Calculated properties

* Ag4PdSn (C2): PBEsol K_0 121 GPa
* Rh8Pt (I4/mmm): SevenNet-0 (machine-learned potential) cell volume per atom 14.4 Å^3/atom
* Ti3VC3 (Cmcm), neutral C vacancy (Vac_C) (site 1 of 2), pure-element reservoirs, 28-atom supercell: r²SCAN+D3(BJ) defect formation enthalpy ΔH_f 2.55 eV
* Hf3TaSe8 (P-3m1), neutral Hf vacancy (site 2 of 2), 36-atom cell, from the pure elements: r²SCAN+rVV10 (remark: doubtful: it includes the strain energy of another functional's geometry) defect formation enthalpy ΔH_f 8.10 eV